formula  system  theory  remark  chlorine–copper bond distance to the surface [Å]  vertical distance above the highest heavy atom of the adsorbate-free surface [Å]
bare Cu2O(111)  Cl atom (bonded to Cu of the surface) of reacted SiH2Cl2 (split into ClH2Si (on Cu and O) and Cl (on Cu)), coverage 0.81 per nm²  r²SCAN+rVV10  another termination may be more stable; the surface is metastable, as it has a lower form; includes a rearrangement of the slab; other products may be lower  2.12  1.4